{"compound": "cubic Ni₃PtN", "space_group": "Pm3̄m", "method": "PBEsol", "formation enthalpy [eV atom⁻¹]": 0.0}
{"compound": "orthorhombic CdBe₄Te₅", "space_group": "Imm2", "method": "r²SCAN+rVV10", "formation enthalpy [eV atom⁻¹]": -0.4}
{"compound": "NaTaS2", "space_group": "P63/mmc", "method": "r2SCAN", "rigidity modulus [GPa]": 57, "tensile modulus [GPa]": 141}
{"compound": "fcc lanthanum metal", "method": "r²SCAN+rVV10", "density [g/cm³]": 6.48, "formation energy with respect to competing phases [meV atom⁻¹]": 10, "E_coh [eV atom⁻¹]": 4.22, "DOS at EF [per eV per atom]": 1.87, "expt.": "density 6.17 g/cm³ (β, 293 K); La (P63/mmc): cohesive energy 423 kJ/mol (enthalpy of atomisation)"}
{"compound": "GdSnI8O23F", "space_group": "P1", "method": "r2SCAN", "density [g/cm³]": 4.90, "formation energy with respect to competing phases [meV atom⁻¹]": 39, "E_coh [eV atom⁻¹]": 3.16}
{"compound": "rhombohedral BeMoN₂", "space_group": "R3m", "system": "interstitial H atom (Hᵢ)", "method": "r2SCAN", "remark": "may include the filling of a band", "single-atom hydrogen binding energy in the host [eV]": -2.28}
{"compound": "tetragonal BeGeAs₂", "space_group": "I4̄2d", "method": "r2SCAN", "calculated minimum vertical gap between the valence and conduction bands [eV]": 1.37}
{"compound": "Bi2TeF4", "space_group": "Cm", "method": "r²SCAN+D4", "average volume per atom [Å³/atom]": 19}
{"compound": "tetragonal MgNbAl₂", "space_group": "P4/mmm", "system": "(101) surface plane", "method": "PBEsol", "work function φ [eV]": 4.2}
{"compound": "triclinic Li₂Ba₃(O₂)₄", "space_group": "P1̄", "method": "HSE06", "calculated bandgap [eV]": 4.3}
{"compound": "cubic NbGe", "space_group": "P2₁3", "method": "r2SCAN", "rigidity modulus [GPa]": 84, "tensile modulus [GPa]": 216}
{"compound": "triclinic (H₃O)₂(N₂O₄)(NO₃)₂", "space_group": "P1̄", "method": "r²SCAN+rVV10", "magnetic moment [μB/atom]": 0.0}